Crystal; Symmetry; System; Theory; Result
orthorhombic NaCuNiO2; Pnma, No. 62; -; r²SCAN; largest spin moment on one atom 1.090 μB
rhombohedral LaAgO2; R-3m, No. 166; at 10 GPa; GGA-PBEsol; volume 17 Å³ per atom
orthorhombic PbAs2S4; Pnma, No. 62; -; PBEsol0; computed band gap 2.0 eV
monoclinic cadmium pyroarsenate; C2/m, No. 12; on the lattice of Zn2As2O7; GGA-PBEsol; mean electron mass 0.31 electron masses